Simulation summary

HISS run on ordered Si₀.₅Ge₀.₅ (#11) finished: computed VBM–CBM gap = 1.22 eV; vs lab value: Si0.5Ge0.5 (alloy, amorphous): optical gap 1.43 eV (film, hydrogenated a-Si,Ge:H, about 50 at.% Ge, magnetron sputtered, Tauc plot)